DFT results

scalar-relativistic r2SCAN predicts that an isolated Na⁰–Mg⁰ atom pair (lowest electronic state found, the interaction energy over the bare nuclei's repulsion) (remark: not checked against measurements) has a screening function χ at an internuclear separation of 2.4 Å of 0.000708, a screening function χ at an internuclear separation of 2.6 Å of 0.000232, a screening function χ at an internuclear separation of 2.8 Å of -8.97e-05 and a screening function χ at an internuclear separation of 3 Å of -0.000291.

scalar-relativistic r2SCAN predicts that an isolated K⁰–Hf⁰ atom pair (lowest electronic state found, the interaction energy over the bare nuclei's repulsion) (remark: not checked against measurements) has a screening function χ at an internuclear separation of 0.3 Å of 0.120, a screening function χ at an internuclear separation of 0.35 Å of 0.0935, a screening function χ at an internuclear separation of 0.4 Å of 0.0736, a screening function χ at an internuclear separation of 0.45 Å of 0.0580, a screening function χ at an internuclear separation of 0.5 Å of 0.0460 and a screening function χ at an internuclear separation of 0.6 Å of 0.0302.

scalar-relativistic r2SCAN predicts that an isolated K⁰–Cr⁰ atom pair (lowest electronic state found, the interaction energy over the bare nuclei's repulsion) (remark: not checked against measurements) has a screening function χ at an internuclear separation of 1.1 Å of 0.00849, a screening function χ at an internuclear separation of 1.2 Å of 0.00628, a screening function χ at an internuclear separation of 1.3 Å of 0.00464, a screening function χ at an internuclear separation of 1.4 Å of 0.00344, a screening function χ at an internuclear separation of 1.5 Å of 0.00250 and a screening function χ at an internuclear separation of 1.6 Å of 0.00183.

scalar-relativistic r2SCAN gives an isolated Mg⁰–Pt⁰ atom pair (lowest electronic state found, the interaction energy over the bare nuclei's repulsion) (remark: not checked against measurements) a screening function χ at an internuclear separation of 0.6 Å of 0.0339, a screening function χ at an internuclear separation of 0.7 Å of 0.0233 and a screening function χ at an internuclear separation of 0.8 Å of 0.0163.